First-principles data

Formula  System  Method  D(E) averaged from about 0.2 eV below to about 0.2 eV above EF [states/eV per atom]  Mean carrier speed at the Fermi energy [10⁵ m/s]  E_strain [meV atom⁻¹]  Uniaxial tensile stress (negative in compression) [GPa]
CrB-type TaB  uniaxial [001] strain of -0.75%  GGA-PBEsol  0.213  6.580  1.004  -3.747